CoIr₂In₃ (No. 164) | r2SCAN | net magnetic moment μ: 0.24 μ_B/atom
Cu₂GeSTe₂ (No. 44) | PBEsol | average volume per atom: 23.2 Å3/atom
MnFe₂Ni₅ (No. 65) | PET-OMat-S (machine-learned potential) (remark: without LO-TO splitting) | highest-frequency Γ mode without LO–TO splitting: 302 cm⁻¹
double perovskite La₂NiPtO₆, ISPIN = 1 | r2SCAN | average volume per atom: 12.3 Å3/atom
CaAu₄In₂ (No. 139) | PBEsol | formation enthalpy: -0.43 eV per atom
Pb₅SnS₃Te₃ (No. 156), -2.4% strain applied along the [0001] axis | PET-OMAD-S (machine-learned potential) | strain energy Es: 1.841 meV/atom | σ (uniaxial, tension positive): -0.751 GPa
Au₆Cd (No. 148) | HSE06 | average volume per atom: 18.0 Å3/atom
Ir8Ni3 (C2/m), +1.5% uniaxial strain along [001] | PBEsol | average volume per atom: 13.2 Å3/atom
PbS3 (P21/m), at 3 GPa | r²SCAN+rVV10 | cell parameter a: 5.419 Å | b lattice parameter: 4.037 Å | unit cell dimension c: 8.688 Å | theoretical density: 5.529 g cm⁻³ | nearest-neighbor distance averaged over all atoms: 2.286 Å | minimum distance from S to its nearest neighbors: 1.891 Å
Ru₃ZnGe₂ (No. 123), under 9 GPa | PBEsol | average volume per atom: 12.9 Å3/atom
SrPdIrAl₅ (No. 44) | LDA | density of states within about 0.2 eV of the Fermi energy: 0.404 states/eV per atom
10H-ZnS (No. 186), shear strain of +1.5% between the [11-20] and [1-100] directions | PET-OMAD-S (machine-learned potential) | strain energy Es: 0.448 meV/atom | shear component of the stress tensor: 0.497 GPa